Relaxed structures from a DFT study of H2O adsorbed on Rh(111) precovered with 2.5 Me-amd per nm²

They can include metastable forms and reference structures, such as a clean host or a free molecule. Learned potentials proposed many of the starting structures, and made any amorphous part.

A slab (C16H38N8ORh100), relaxed in rev-vdW-DF2 with the first 50 atoms held:
163
Lattice="13.4753 0 0 -6.7377 11.67 0 0 0 25" pbc="T T F"
Rh 0 1.556 6
Rh 2.695 1.556 6
Rh 5.39 1.556 6
Rh 8.085 1.556 6
Rh 10.78 1.556 6
Rh -1.347 3.89 6
Rh 1.348 3.89 6
Rh 4.043 3.89 6
Rh 6.738 3.89 6
Rh 9.433 3.89 6
Rh -2.695 6.224 6
Rh 0 6.224 6
Rh 2.695 6.224 6
Rh 5.39 6.224 6
Rh 8.085 6.224 6
Rh -4.043 8.558 6
Rh -1.347 8.558 6
Rh 1.348 8.558 6
Rh 4.043 8.558 6
Rh 6.738 8.558 6
Rh -5.39 10.892 6
Rh -2.695 10.892 6
Rh 0 10.892 6
Rh 2.695 10.892 6
Rh 5.39 10.892 6
Rh 1.348 0.778 8.2
Rh 4.043 0.778 8.2
Rh 6.738 0.778 8.2
Rh 9.433 0.778 8.2
Rh 12.128 0.778 8.2
Rh 0 3.112 8.2
Rh 2.695 3.112 8.2
Rh 5.39 3.112 8.2
Rh 8.085 3.112 8.2
Rh 10.78 3.112 8.2
Rh -1.347 5.446 8.2
Rh 1.348 5.446 8.2
Rh 4.043 5.446 8.2
Rh 6.738 5.446 8.2
Rh 9.433 5.446 8.2
Rh -2.695 7.78 8.2
Rh 0 7.78 8.2
Rh 2.695 7.78 8.2
Rh 5.39 7.78 8.2
Rh 8.085 7.78 8.2
Rh -4.043 10.114 8.2
Rh -1.347 10.114 8.2
Rh 1.348 10.114 8.2
Rh 4.043 10.114 8.2
Rh 6.738 10.114 8.2
Rh 1.349 2.336 10.343
Rh 8.088 4.667 10.345
Rh -0.002 9.335 10.345
Rh 5.391 9.336 10.347
Rh 2.697 0.003 10.376
Rh -1.352 2.343 10.376
Rh 4.047 2.349 10.376
Rh 6.748 2.323 10.372
Rh 9.42 2.325 10.372
Rh -2.678 4.654 10.374
Rh 0.004 4.668 10.373
Rh 2.709 4.66 10.37
Rh 5.393 4.666 10.375
Rh -4.037 7.007 10.353
Rh -1.33 6.993 10.375
Rh 1.345 6.99 10.378
Rh 4.054 6.995 10.377
Rh 6.724 6.995 10.378
Rh 2.692 9.347 10.376
Rh -5.393 9.353 10.382
Rh -2.695 9.35 10.376
Rh -6.726 11.667 10.373
Rh -1.36 11.667 10.373
Rh 1.346 11.667 10.377
Rh 4.033 11.665 10.38
Rh 0.01 1.562 12.505
Rh 2.694 1.578 12.508
Rh 5.39 1.555 12.502
Rh 10.805 1.566 12.507
Rh 1.36 3.88 12.504
Rh 6.761 3.886 12.5
Rh 9.428 3.9 12.514
Rh -2.721 6.234 12.517
Rh 2.681 6.239 12.51
Rh 8.093 6.217 12.517
Rh -4.051 8.524 12.519
Rh -1.353 8.552 12.512
Rh 1.337 8.56 12.507
Rh 4.042 8.562 12.51
Rh 6.736 8.557 12.518
Rh -0.018 10.876 12.505
Rh 5.397 10.889 12.509
Rh 8.097 1.551 12.645
Rh -1.344 3.898 12.645
Rh 4.045 3.899 12.645
Rh -0.011 6.222 12.644
Rh -2.702 10.881 12.641
Rh 5.384 6.221 12.651
Rh -5.377 10.89 12.653
Rh 2.697 10.901 12.653
N 8.164 1.406 14.687
N -1.254 4.041 14.676
N 4.108 4.052 14.684
N 5.322 6.045 14.684
N -0.071 6.051 14.679
N -2.849 10.875 14.681
N -5.18 10.951 14.692
N 2.599 11.058 14.694
H 10.912 2.412 14.782
H 2.739 2.472 14.799
H 6.847 3.027 14.79
H 0.742 7.976 14.785
H 6.145 7.961 14.809
H 3.397 9.128 14.814
H -0.768 11.086 14.793
H 6.248 11.348 14.81
H 9.481 5.518 14.965
C 8.805 0.432 15.342
C -0.617 5.019 15.33
C 4.788 5.005 15.333
H -3.723 6.973 15.268
C -4.013 10.841 15.337
C -1.609 10.795 15.447
C 7.529 2.472 15.456
C 3.449 3.003 15.457
C 11.554 3.005 15.457
C 0.564 7.114 15.451
C 5.994 7.084 15.461
C 3.206 9.987 15.479
C 7.069 11.04 15.478
O 9.591 6.126 15.732
H 4.167 2.249 15.835
H 6.992 6.761 15.813
H -1.404 9.769 15.809
H -1.2 2.303 15.92
H 8.261 3.201 15.856
H 1.549 6.804 15.853
H 6.786 10.069 15.927
H 4.176 10.283 15.92
H 10.909 3.436 16.243
H 0.408 0.126 16.281
H 6.925 2.076 16.293
H 2.87 3.412 16.305
H 5.384 7.413 16.323
H -0.076 7.465 16.281
H 2.538 9.637 16.288
H -1.61 11.488 16.309
C 8.935 0.51 16.849
C 4.972 4.909 16.834
C -0.539 4.959 16.839
C -4.005 10.669 16.842
H 5.962 5.282 17.124
H 9.87 0.048 17.187
H 8.928 1.549 17.195
H -0.468 3.921 17.187
H 4.883 3.875 17.182
H 0.331 5.502 17.221
H -3.175 10.027 17.157
H -4.935 10.213 17.197
H -1.449 5.402 17.279
H 1.367 11.653 17.349
H 4.219 5.512 17.369
H -3.889 11.64 17.354

A slab (C16H38N8ORh100), relaxed in rev-vdW-DF2 with the first 50 atoms held:
163
Lattice="13.4753 0 0 -6.7377 11.67 0 0 0 25" pbc="T T F"
Rh 0 1.556 6
Rh 2.695 1.556 6
Rh 5.39 1.556 6
Rh 8.085 1.556 6
Rh 10.78 1.556 6
Rh -1.347 3.89 6
Rh 1.348 3.89 6
Rh 4.043 3.89 6
Rh 6.738 3.89 6
Rh 9.433 3.89 6
Rh -2.695 6.224 6
Rh 0 6.224 6
Rh 2.695 6.224 6
Rh 5.39 6.224 6
Rh 8.085 6.224 6
Rh -4.043 8.558 6
Rh -1.347 8.558 6
Rh 1.348 8.558 6
Rh 4.043 8.558 6
Rh 6.738 8.558 6
Rh -5.39 10.892 6
Rh -2.695 10.892 6
Rh 0 10.892 6
Rh 2.695 10.892 6
Rh 5.39 10.892 6
Rh 1.348 0.778 8.2
Rh 4.043 0.778 8.2
Rh 6.738 0.778 8.2
Rh 9.433 0.778 8.2
Rh 12.128 0.778 8.2
Rh 0 3.112 8.2
Rh 2.695 3.112 8.2
Rh 5.39 3.112 8.2
Rh 8.085 3.112 8.2
Rh 10.78 3.112 8.2
Rh -1.347 5.446 8.2
Rh 1.348 5.446 8.2
Rh 4.043 5.446 8.2
Rh 6.738 5.446 8.2
Rh 9.433 5.446 8.2
Rh -2.695 7.78 8.2
Rh 0 7.78 8.2
Rh 2.695 7.78 8.2
Rh 5.39 7.78 8.2
Rh 8.085 7.78 8.2
Rh -4.043 10.114 8.2
Rh -1.347 10.114 8.2
Rh 1.348 10.114 8.2
Rh 4.043 10.114 8.2
Rh 6.738 10.114 8.2
Rh 2.696 0 10.346
Rh 5.392 4.668 10.343
Rh -1.345 7 10.343
Rh 4.042 11.669 10.345
Rh 0.001 0.015 10.375
Rh 5.392 0.011 10.379
Rh 8.085 0.014 10.374
Rh 1.339 2.329 10.381
Rh 4.059 2.328 10.378
Rh 6.741 2.337 10.373
Rh 9.42 2.33 10.376
Rh 12.127 2.332 10.377
Rh -2.684 4.656 10.37
Rh -0.01 4.661 10.372
Rh 2.688 4.676 10.376
Rh 8.09 4.682 10.375
Rh -4.04 6.998 10.375
Rh 1.347 6.998 10.372
Rh 4.029 6.993 10.378
Rh 6.753 6.994 10.373
Rh -5.372 9.329 10.377
Rh -2.704 9.328 10.38
Rh 0.011 9.334 10.377
Rh 2.678 9.327 10.374
Rh 5.394 9.329 10.353
Rh 10.765 1.539 12.506
Rh 2.702 1.554 12.512
Rh 1.368 3.899 12.511
Rh 4.05 3.897 12.505
Rh 6.735 3.914 12.505
Rh 9.434 3.892 12.504
Rh -2.676 6.217 12.501
Rh -0.015 6.218 12.509
Rh 5.393 6.232 12.511
Rh -1.347 8.545 12.512
Rh 4.067 8.582 12.517
Rh 6.717 8.581 12.517
Rh -5.392 10.898 12.508
Rh -2.698 10.888 12.514
Rh -0.007 10.864 12.505
Rh 2.709 10.889 12.51
Rh 5.381 10.887 12.517
Rh 8.082 1.552 12.638
Rh -1.337 3.884 12.642
Rh 2.704 6.237 12.641
Rh 8.083 6.235 12.645
Rh 1.355 8.55 12.646
Rh 0.001 1.567 12.651
Rh 5.401 1.552 12.658
Rh -4.049 8.552 12.654
N 5.61 1.566 14.698
N 7.944 1.558 14.681
N -0.119 1.722 14.692
N -1.223 3.778 14.681
N 2.598 6.375 14.675
N 8.154 6.372 14.682
N -4.159 8.394 14.691
N 1.464 8.413 14.681
H 10.015 1.251 14.765
H 3.535 1.354 14.818
H 3.849 4.702 14.772
H 6.93 4.673 14.771
H -2.476 5.448 14.809
H -3.292 10.296 14.777
H 0.672 10.35 14.772
H -6.173 11.42 14.817
H 5.463 7.77 14.943
C 6.783 1.62 15.341
C -0.594 2.796 15.335
C 2.008 7.379 15.332
C 8.746 7.374 15.342
C 9.19 1.542 15.44
C -1.751 4.906 15.441
H 5.231 9.2 15.375
C 0.429 0.621 15.479
C 4.386 1.551 15.492
C 3.233 5.316 15.452
C 7.507 5.318 15.458
C -3.576 9.483 15.468
C 0.902 9.515 15.456
H -0.96 5.628 15.724
H 9.444 2.54 15.848
O 5.385 8.315 15.761
H 1.417 0.862 15.914
H 2.489 4.639 15.915
H 4.192 2.521 15.987
H 8.245 4.67 15.97
H -2.653 9.17 15.995
H -0.045 9.232 15.955
H 3.9 5.72 16.234
H 6.802 5.725 16.205
H -4.289 9.902 16.201
H 1.613 9.895 16.212
H 13.221 0.314 16.292
H 4.398 0.756 16.26
H 9.17 0.806 16.264
H -2.286 4.58 16.352
C -0.41 2.909 16.834
C 1.984 7.344 16.844
C 6.783 1.748 16.851
C 8.736 7.354 16.853
H -0.252 3.954 17.129
H 7.714 2.19 17.218
H 0.452 2.327 17.175
H 5.953 2.38 17.189
H 1.853 6.319 17.211
H 8.858 6.333 17.235
H 2.943 7.722 17.237
H 7.767 7.737 17.217
H 6.664 0.762 17.331
H -3.942 7.97 17.277
H 1.175 7.956 17.254
H -1.298 2.541 17.377

A slab (C16H38N8ORh100), relaxed in rev-vdW-DF2 with the first 50 atoms held:
163
Lattice="13.4753 0 0 -6.7377 11.67 0 0 0 25" pbc="T T F"
Rh 0 1.556 6
Rh 2.695 1.556 6
Rh 5.39 1.556 6
Rh 8.085 1.556 6
Rh 10.78 1.556 6
Rh -1.347 3.89 6
Rh 1.348 3.89 6
Rh 4.043 3.89 6
Rh 6.738 3.89 6
Rh 9.433 3.89 6
Rh -2.695 6.224 6
Rh 0 6.224 6
Rh 2.695 6.224 6
Rh 5.39 6.224 6
Rh 8.085 6.224 6
Rh -4.043 8.558 6
Rh -1.347 8.558 6
Rh 1.348 8.558 6
Rh 4.043 8.558 6
Rh 6.738 8.558 6
Rh -5.39 10.892 6
Rh -2.695 10.892 6
Rh 0 10.892 6
Rh 2.695 10.892 6
Rh 5.39 10.892 6
Rh 1.348 0.778 8.2
Rh 4.043 0.778 8.2
Rh 6.738 0.778 8.2
Rh 9.433 0.778 8.2
Rh 12.128 0.778 8.2
Rh 0 3.112 8.2
Rh 2.695 3.112 8.2
Rh 5.39 3.112 8.2
Rh 8.085 3.112 8.2
Rh 10.78 3.112 8.2
Rh -1.347 5.446 8.2
Rh 1.348 5.446 8.2
Rh 4.043 5.446 8.2
Rh 6.738 5.446 8.2
Rh 9.433 5.446 8.2
Rh -2.695 7.78 8.2
Rh 0 7.78 8.2
Rh 2.695 7.78 8.2
Rh 5.39 7.78 8.2
Rh 8.085 7.78 8.2
Rh -4.043 10.114 8.2
Rh -1.347 10.114 8.2
Rh 1.348 10.114 8.2
Rh 4.043 10.114 8.2
Rh 6.738 10.114 8.2
Rh 9.435 2.335 10.341
Rh 2.697 4.667 10.343
Rh 0.001 9.338 10.345
Rh 10.784 0.003 10.37
Rh 1.359 2.323 10.371
Rh 4.031 2.325 10.371
Rh 6.734 2.343 10.381
Rh -1.343 2.352 10.375
Rh -2.681 4.662 10.366
Rh 0.003 4.666 10.375
Rh 5.406 4.654 10.364
Rh 8.088 4.668 10.37
Rh -1.335 6.997 10.371
Rh 1.335 6.995 10.377
Rh 4.049 7.009 10.351
Rh 6.753 6.995 10.387
Rh 9.429 6.993 10.375
Rh -2.699 9.348 10.375
Rh 5.393 9.349 10.393
Rh 8.072 9.33 10.368
Rh 2.692 9.354 10.373
Rh -4.046 11.666 10.376
Rh -1.357 11.665 10.378
Rh 1.362 11.666 10.378
Rh 6.725 11.667 10.373
Rh 0.003 1.564 12.5
Rh 5.415 1.564 12.506
Rh 8.095 1.559 12.512
Rh 10.778 1.578 12.503
Rh 1.37 3.888 12.498
Rh 4.038 3.9 12.508
Rh 9.445 3.875 12.497
Rh -2.698 6.239 12.498
Rh 2.704 6.217 12.517
Rh 5.35 6.215 12.506
Rh 4.019 8.52 12.511
Rh -4.042 8.563 12.505
Rh -1.347 8.564 12.506
Rh 1.346 8.557 12.511
Rh -5.402 10.885 12.507
Rh 0.008 10.891 12.51
Rh 2.708 1.553 12.642
Rh -1.345 3.901 12.646
Rh 6.742 3.894 12.647
Rh 8.097 6.201 12.64
Rh 6.738 8.551 12.57
Rh 5.383 10.899 12.633
Rh -0.003 6.223 12.65
Rh -2.691 10.903 12.656
Rh 2.706 10.892 12.652
N 2.787 1.426 14.686
N 6.846 4.043 14.697
N -1.302 4.077 14.69
N 8.166 5.963 14.71
N -0.078 6.062 14.689
H 5.468 8.008 14.742
N 2.921 10.926 14.691
N 5.251 11.002 14.672
N -2.792 11.07 14.701
H 10.801 2.503 14.81
H 5.3 2.647 14.843
H 1.46 3.036 14.793
H 0.75 7.976 14.813
H -1.977 9.148 14.82
H 0.865 10.595 14.828
H -6.145 10.765 14.775
H 6.844 7.272 14.863
H -4.232 7.744 14.902
O 6.422 8.174 14.919
C 3.422 0.449 15.344
C 7.662 4.875 15.334
C -0.616 5.025 15.339
C 4.09 11.058 15.33
C 2.184 2.517 15.444
H -3.303 6.302 15.374
C 9.168 6.769 15.412
C 6.501 11.108 15.419
C 6.131 3.024 15.461
C 11.519 3.028 15.463
C 0.604 7.096 15.461
C -2.196 9.996 15.49
C 1.696 10.908 15.481
H -0.016 0.484 15.703
H 6.776 2.157 15.702
H -1.236 2.274 15.834
H 2.93 3.27 15.766
H 1.608 6.772 15.797
H 8.174 0.241 15.875
H -1.241 10.297 15.961
H 1.632 2.155 16.33
H 10.953 3.43 16.323
H 0.013 7.42 16.337
H -2.882 9.632 16.278
H 1.751 10.195 16.324
H 6.509 10.465 16.314
H 5.703 3.432 16.394
H 8.89 6.965 16.463
C 8.027 4.624 16.782
C -0.434 4.925 16.84
C 4.086 11.274 16.829
C 3.553 0.534 16.852
H 9.097 4.809 16.94
H 9.957 0.203 17.135
H 7.816 3.591 17.074
H 0.551 5.305 17.137
H 4.466 0.039 17.197
H 11.728 0.124 17.161
H 3.586 1.577 17.188
H -0.514 3.889 17.185
H 2.699 0.046 17.353
H -1.192 5.52 17.378
H 4.034 10.313 17.368
H 7.473 5.294 17.46

A slab (C16H38N8ORh100), relaxed in rev-vdW-DF2 with the first 50 atoms held:
163
Lattice="13.4753 0 0 -6.7377 11.67 0 0 0 25" pbc="T T F"
Rh 0 1.556 6
Rh 2.695 1.556 6
Rh 5.39 1.556 6
Rh 8.085 1.556 6
Rh 10.78 1.556 6
Rh -1.347 3.89 6
Rh 1.348 3.89 6
Rh 4.043 3.89 6
Rh 6.738 3.89 6
Rh 9.433 3.89 6
Rh -2.695 6.224 6
Rh 0 6.224 6
Rh 2.695 6.224 6
Rh 5.39 6.224 6
Rh 8.085 6.224 6
Rh -4.043 8.558 6
Rh -1.347 8.558 6
Rh 1.348 8.558 6
Rh 4.043 8.558 6
Rh 6.738 8.558 6
Rh -5.39 10.892 6
Rh -2.695 10.892 6
Rh 0 10.892 6
Rh 2.695 10.892 6
Rh 5.39 10.892 6
Rh 1.348 0.778 8.2
Rh 4.043 0.778 8.2
Rh 6.738 0.778 8.2
Rh 9.433 0.778 8.2
Rh 12.128 0.778 8.2
Rh 0 3.112 8.2
Rh 2.695 3.112 8.2
Rh 5.39 3.112 8.2
Rh 8.085 3.112 8.2
Rh 10.78 3.112 8.2
Rh -1.347 5.446 8.2
Rh 1.348 5.446 8.2
Rh 4.043 5.446 8.2
Rh 6.738 5.446 8.2
Rh 9.433 5.446 8.2
Rh -2.695 7.78 8.2
Rh 0 7.78 8.2
Rh 2.695 7.78 8.2
Rh 5.39 7.78 8.2
Rh 8.085 7.78 8.2
Rh -4.043 10.114 8.2
Rh -1.347 10.114 8.2
Rh 1.348 10.114 8.2
Rh 4.043 10.114 8.2
Rh 6.738 10.114 8.2
Rh 1.349 2.336 10.343
Rh 8.087 4.667 10.345
Rh -0.002 9.336 10.345
Rh 5.391 9.336 10.347
Rh 2.697 0.004 10.372
Rh -1.352 2.342 10.377
Rh 6.747 2.323 10.373
Rh 9.42 2.325 10.372
Rh 4.047 2.35 10.376
Rh -2.678 4.654 10.374
Rh 0.004 4.667 10.373
Rh 2.709 4.66 10.371
Rh 5.393 4.666 10.375
Rh -4.037 7.008 10.354
Rh -1.33 6.993 10.374
Rh 1.344 6.99 10.378
Rh 4.053 6.995 10.377
Rh 6.724 6.995 10.377
Rh 2.692 9.347 10.375
Rh -5.392 9.352 10.38
Rh -2.696 9.351 10.376
Rh -6.724 11.666 10.376
Rh -1.362 11.667 10.376
Rh 1.346 11.668 10.377
Rh 4.032 11.665 10.379
Rh 0.011 1.562 12.509
Rh 2.694 1.577 12.506
Rh 5.39 1.556 12.505
Rh 10.804 1.566 12.507
Rh 1.36 3.88 12.505
Rh 6.76 3.886 12.5
Rh 9.427 3.901 12.513
Rh -2.722 6.234 12.516
Rh 2.68 6.239 12.51
Rh 8.092 6.217 12.515
Rh -4.051 8.524 12.519
Rh -1.355 8.551 12.51
Rh 1.337 8.56 12.506
Rh 4.041 8.563 12.509
Rh 6.736 8.556 12.515
Rh -0.018 10.877 12.505
Rh 5.397 10.89 12.51
Rh 8.096 1.552 12.645
Rh -1.344 3.898 12.645
Rh 4.046 3.9 12.647
Rh -0.012 6.222 12.644
Rh 5.384 6.223 12.65
Rh -2.7 10.883 12.641
Rh -5.379 10.89 12.651
Rh 2.696 10.902 12.654
N 8.163 1.411 14.686
N -1.265 4.051 14.677
N 4.108 4.064 14.686
N -0.089 6.064 14.68
N 5.321 6.057 14.683
N -5.182 10.935 14.688
N -2.851 10.873 14.682
N 2.586 11.056 14.696
H 10.927 2.4 14.777
H 2.746 2.479 14.801
H 6.861 3.045 14.789
H 0.744 7.981 14.771
H 6.146 7.975 14.804
H 3.377 9.123 14.816
H -0.788 10.521 14.77
H 6.214 10.763 14.804
H 9.455 5.557 14.955
C 8.795 0.433 15.343
C -0.649 5.041 15.332
C 4.785 5.02 15.334
H -3.731 7.004 15.273
C -4.013 10.964 15.337
C 7.545 2.49 15.452
C 3.446 3.02 15.462
C 11.534 3.02 15.458
C 0.52 7.142 15.452
C 5.989 7.101 15.459
C 3.176 9.978 15.484
C -1.611 10.804 15.45
C 7.064 10.985 15.472
O 9.58 6.154 15.729
H 8.287 3.214 15.839
H 6.984 6.78 15.819
H 5.397 0.112 15.895
H 0.146 0.319 15.901
H 4.163 2.275 15.858
H 1.479 6.834 15.913
H 4.139 10.269 15.944
H -1.225 2.343 15.963
H 10.856 3.457 16.213
H -0.157 7.527 16.237
H -1.655 10.041 16.248
H 6.946 2.107 16.299
H 2.855 3.435 16.299
H 5.374 7.435 16.314
H 2.495 9.625 16.279
H 7.056 10.237 16.286
C 4.96 4.931 16.836
C -0.617 5.005 16.843
C -4.017 11.097 16.846
C 8.921 0.51 16.85
H 5.947 5.309 17.131
H 9.845 0.032 17.194
H 1.913 0.093 17.175
H 8.932 1.55 17.195
H 4.872 3.899 17.189
H -0.527 3.976 17.212
H -1.556 5.427 17.242
H 0.221 5.582 17.247
H -3.071 11.504 17.217
H 8.078 0 17.347
H -4.177 10.118 17.328
H 4.202 5.534 17.364
